DFT results

Compound; Space group; System; Functional; Remark; Result
(010)-oriented monoclinic ZrO2 between two (001)-oriented TiN electrodes with O added at an areal density of 5.5 nm⁻²; -; "Ti atom (bonded to 5 N at 2.07 to 2.16 Å; 2.2 Å from the defect's centre; 4.3 Å into the electrode from the electrode's other outer plane) at an N vacancy (4.3 Å into the electrode from the electrode's outer plane) in a stack"; r2SCAN ΔSCF; "atoms' shifts narrowly missed their lab check; one small model of the interface"; Ti 2p chemical shift relative to the same atom in the absence of the defect -0.26 eV
tetragonal STO; -; titanium-site iridium, charge -1, atom: Ti with 6 O at 1.88 to 1.98 Å, 3.9 Å from the defect; HSE06 ΔSCF on r2SCAN geometries; such values missed their lab check, which had only other elements; Ti 2p core-level shift (CLS) referenced to the ideal bulk crystal -0.44 eV
MgO; Fm-3m; B on Mg's site next to Ti on Mg's site, charge +3, atom: Ti with 6 O at 1.92 to 2.08 Å, part of the defect; PBEsol ΔSCF on r2SCAN geometries; such values missed their lab check, which had only other elements; Ti 2p XPS chemical shift vs. Ti on the Mg site (q = +2) 0.12 eV
4H-silicon carbide; -; interstitial hydrogen atom adjacent to silicon-site titanium, 4H polytype, charge -1, on the Si site with 4 C at 1.88 to 1.89 Å, atom: Ti with 1 H at 1.74 Å and 4 C at 2.02 to 2.09 Å, part of the defect; r2SCAN ΔSCF; such values missed their lab check, which had only other elements; "Ti 2p XPS chemical shift vs. Ti on the Si site (q = 0) -0.52 eV; initial-state term of ΔEB(Ti 2p) (reference: Ti on the Si site, defect charge 0) -0.52 eV; final-state component of the Ti 2p CLS (vs. Ti_Si with q = 0) 0.00 eV"